First-principles data

## MgZnTeS [#156]
r²SCAN results
magnetic moment: 0.00 Bohr magnetons per atom

## half-Heusler YNiBi [#216]
r²SCAN+rVV10 results
magnetic moment: 0.00 Bohr magnetons per atom

## half-Heusler LiMgBi
r²SCAN results
magnetic moment: 0.00 Bohr magnetons per atom

## SiAs2 [Pnma]
r²SCAN+D4 results
magnetic moment: 0.00 Bohr magnetons per atom

## ScNbPd<sub>2</sub>Sn<sub>2</sub> [#160]
r²SCAN results
magnetic moment: 0.00 Bohr magnetons per atom

## Heusler Ni<sub>2</sub>HfAl
r²SCAN results
magnetic moment: 0.00 Bohr magnetons per atom

## CaPdIn<sub>4</sub> [#51]
r²SCAN results
magnetic moment: 0.00 Bohr magnetons per atom

## Ca<sub>2</sub>ScMn<sub>6</sub>Si<sub>6</sub> [#139]
r²SCAN results
magnetic moment: 0.00 Bohr magnetons per atom

## WRh<sub>6</sub>Sn [#123]
r²SCAN results
magnetic moment: 0.00 Bohr magnetons per atom

## ordered Mg<sub>0.8</sub>Zn<sub>0.2</sub>S [#160]
r²SCAN+rVV10 results
magnetic moment: 0.00 Bohr magnetons per atom

## K<sub>2</sub>SnBi [#57]
r²SCAN results
magnetic moment: 0.00 Bohr magnetons per atom

## MgCdZn2O4 [I-42m]
HSE06 results
magnetic moment: 0.00 Bohr magnetons per atom